Computed values

hydroxylated monoclinic HfO2(-111), with 2.3 terminal OH and 2.3 bridging OH per nm², surface Hf atom (bonded to 6 O, and to N of the adsorbate; 1.5 Å below the adsorbate-free surface's top heavy atom) beside the adsorbed product of the step O-H* + O-Zr(C5H5)(NMe2)2* → (O)2Zr(C5H5)(NMe2)* + HNMe2 (earlier: ZrCp(NMe2)3 binds at O-H and loses NMe2 as HNMe2), coverage 0.76 per nm²; r²SCAN ΔSCF on r²SCAN+rVV10 geometries (remark: its lab check passed, but had no case like this; the product may have lower forms; less sure for a transition metal in a compound); Hf 4f7/2 relative binding energy (substrate line set to zero): -0.11 eV; Hf 4f7/2 initial-state shift vs. the substrate line: -0.10 eV; final-state contribution to the Hf 4f7/2 core-level shift relative to the substrate peak: -0.01 eV